Calculated properties

Formula; Symmetry; Functional; Intrinsic resistivity at 300 K [μΩ·cm]
NbRh; P21/m; DFT (r2SCAN); 21.9
TiTaZrAl5; P4/mmm; DFT (PBEsol); 17.5